## CsMg3ZnPAs2 (Pmm2), -1% biaxial strain in the (010) plane
GW (G0W0@r2SCAN) results
photon energy at which the absorption coefficient reaches 10 μm⁻¹: 3.167 eV
optical reflectance for 589 nm light: 24.48 %
refractive index at 589 nm: 2.958
optical constant k at λ = 589 nm: 0.043
refractive index at 193 nm: 1.466
optical constant k at λ = 193 nm: 2.337

## CsKCu₂C₄ (P4/mmm, #123), on the lattice of KRbCu2C4
r2SCAN results
photon energy at which the absorption coefficient reaches 10 μm⁻¹: 2.307 eV
optical reflectance for 589 nm light: 17.27 %
refractive index at 589 nm: 2.351
optical constant k at λ = 589 nm: 0.372
refractive index at 193 nm: 1.572
optical constant k at λ = 193 nm: 0.312